Calculated properties

r²SCAN run on MgMnAu5Zn3 (R3m) finished: formation energy = -0.31 eV/atom
r2SCAN+rVV10 run on cubic YAuTe (F-43m, No. 216) finished: ρ = 7.82 g/cc, E_coh per atom = 4.51 eV/atom
GGA-PBE run on +1%-strained surface with F-Si-O-Si(O)-F dimer units finished: steric and strain contribution to the energy = 0.43 eV per dimer, electron removal energy = 6.42 eV
r²SCAN run on tetragonal TiIr2Be2 (I4/mmm, No. 139) finished: formation energy = -0.62 eV/atom